First-principles data

compound & system & method & remark & result \\
\hline
clean, stepped (001) surface of silicon (2×1, SB steps, rebonded edge) & reaction GeH4(g) → GeH3* + H* (dissociative adsorption) at two neighbouring rebonded atoms at a step's foot (bare Si and bare Si), 4.73 nm² cell & r2SCAN+rVV10 & not checked against measurements; other bonds change too; the steps were kept buckled, though a level form with spins is lower in some methods & adsorption energy before reaction, E(adsorbed) − E(separated) -0.55 eV \\
SiO$_{2}$(101) (α-cristobalite, 4.9 single silanols/nm²) & reaction O-H* + SiH2(NEt2)2 → O-SiH(NEt2)2* + H2 (first ligand exchange), 1.63 nm² cell & r2SCAN+rVV10 & not checked against measurements & E(pre-reaction complex) − E(surface) − E(gas-phase reactant) -1.01 eV; ΔE from infinitely separated reactants to infinitely separated products -1.86 eV; energy of reaction ΔE$_{r}$ at the most favourable site studied (reactants and products both separated) -1.96 eV; ΔE (separated reactants → adsorbed products, before desorption) -1.85 eV; ΔE$_{des}$ (gaseous product) -0.01 eV \\
clean Ge(001)-(2×1) with its surface layer replaced by Si & reaction Si2H6(g) → Si2H5* + H* (dissociative adsorption) at the two atoms of one dimer (bare Si and bare Si), 2.56 nm² cell & RPBE//r2SCAN+rVV10 & not checked against measurements & adsorption energy before reaction, E(adsorbed) − E(separated) 0.18 eV; reaction energy relative to the separated reactants -1.52 eV \\